Within PBEsol, Al2InScN4 [I-4] (-2.4% uniaxial deformation along [001]) is found to have a lowest optical phonon at the zone centre (negative if imaginary) of 189.8 cm⁻¹, a mean electronic relative permittivity of 6.028, a long-wavelength refractive index (mean over directions) of 2.455 and a birefringence (extraordinary less ordinary index) of -0.051.